{"formula": "Zr2CB", "sg": "Pmma", "xc": "BEEF-vdW", "density of states within about 0.2 eV of the Fermi level [states/eV per atom]": 0.400}